Calculated properties

At the r2SCAN level, an O atom (neighbours Ga at 1.87 Å (which has 4 O), Ga at 1.93 Å (5 O), In at 2.09 Å (5 O); 2.91 Å from the defect) at an O vacancy holding one H (charge +1; as H on metal; the missing O was bonded to 2 In and 1 Ga; nearest metals Ga at 1.8 Å, In at 2.2 Å, In at 3.0 Å, Ga at 3.7 Å and Ga at 3.7 Å) in amorphous InGaZnO4 (remark: not checked against measurements; a learned potential made the glass; without the cell's charged background, about 0.2 eV higher per unit of positive charge; with the core hole its sign may differ) shows an initial-state chemical shift of the O 1s binding energy from its mean in the defect-free film of 0.15 eV and an initial-state O 1s core-level shift (CLS) from the same atom's binding energy in the pristine structure of 0.41 eV.